DFT results

At the PBEsol on HSE06 geometries level, interstitial H in monoclinic ZrO2 in P21/c (charge 0, spin 1/2, about C1 symmetry, nucleus: Zr with 7 O at 2.08 to 2.26 Å, 3.24 Å from the atom with the most spin) (remark: this charge is never the stable one) shows a N↑ − N↓ in the atom's Voronoi cell of 0.133 electrons. At the hybrid DFT (HSE06) level, a vacancy of Si next to interstitial H in diamond cubic Si in Fd-3m (charge 0, spin 1/2, about Cs symmetry, nucleus: Si with 4 Si at 2.34 to 2.38 Å, 5.95 Å from the atom with the most spin, mean of 2 alike) shows a N↑ − N↓ in the atom's Voronoi cell of 0.021 electrons, a l = 0 projected spin population in the atom's PAW sphere of 0.002 electrons and a local p-channel spin population (PAW-sphere projection) of 0.009 electrons. According to PBEsol on HSE06 geometries, the B$_{C}$-F$_{i}$ associate in 4H-SiC in P6$_3$mc (4H polytype, charge +1, spin 1/2, on the quasi-cubic site of C, about Cs symmetry, nucleus: Si with 3 C at 1.87 to 1.90 Å and 1 B at 1.92 Å, 1.92 Å from the atom with the most spin, mean of 2 alike) has a N↑ − N↓ in the atom's Voronoi cell of 0.019 electrons. According to hybrid DFT (HSE06), the C$_{O}$-V$_{O}$ associate in monoclinic HfO$_2$ (charge -1, spin 1/2, on the O site with 4 Hf at a mean 2.20 Å and the O site with 3 Hf at a mean 2.08 Å, about C1 symmetry, nucleus: Hf with 7 O at 2.05 to 2.26 Å, 3.37 Å from the atom with the most spin) has a N↑ − N↓ in the atom's Voronoi cell of 0.006 electrons, a l = 0 projected spin population in the atom's PAW sphere of 0.001 electrons and a d-projected spin magnetization within the atom's PAW sphere of 0.005 electrons. According to DD-PBE0 on HSE06 geometries, As$_{N}$ in β-Si$_3$N$_4$ (charge -1, spin 1/2, on the N site with 3 Si at a mean 1.74 Å, about C1 symmetry, nucleus: Si with 4 N at 1.73 to 1.76 Å, 3.17 Å from the atom with the most spin) (remark: this charge is never the stable one) has a N↑ − N↓ in the atom's Voronoi cell of 0.021 electrons. At the DD-PBE0 on HSE06 geometries level, the O$_{i}$-O$_{i}$ associate in α-quartz SiO$_2$ (charge +1, spin 1/2, about C2 symmetry, nucleus: Si with 4 O at 1.59 to 1.64 Å, 2.83 Å from the atom with the most spin, mean of 2 alike) shows a N↑ − N↓ in the atom's Voronoi cell of 0.000 electrons. According to hybrid DFT (HSE06), Zn$_{Si}$ in Si$_2$N$_2$O in Cmc2$_1$ (charge +1, spin 3/2, about C1 symmetry, nucleus: Si with 1 O at 1.61 Å and 3 N at 1.70 to 1.74 Å, 1.74 Å from the atom with the most spin, mean of 3 alike) (remark: not fully relaxed) has a N↑ − N↓ in the atom's Voronoi cell of -0.001 electrons, a l = 0 projected spin population in the atom's PAW sphere of -0.004 electrons, a local p-channel spin population (PAW-sphere projection) of -0.009 electrons and a d-projected spin magnetization within the atom's PAW sphere of 0.004 electrons. At the hybrid DFT (HSE06) level, Cu$_{Si}$ in zincblende Si$_{0.5}$Ge$_{0.5}$ in F-43m (an ordered alloy, charge 0, spin 1/2, about Cs symmetry, nucleus: Si with 4 Ge at 2.40 to 2.41 Å, 2.4 Å from the atom with the most spin) (remark: not the lowest state that a search found; not HSE06's ground state; probably depends on the cell's size; a mean over unlike nuclei or directions; sensitive to the k-mesh) shows a N↑ − N↓ in the atom's Voronoi cell of 0.038 electrons, a l = 0 projected spin population in the atom's PAW sphere of 0.001 electrons, a local p-channel spin population (PAW-sphere projection) of 0.011 electrons and a d-projected spin magnetization within the atom's PAW sphere of 0.003 electrons.